Crystal	Symmetry	Method	Theoretical smallest direct gap [eV]
trigonal LiV₂ReO₉	P3̄m1	r2SCAN	2.41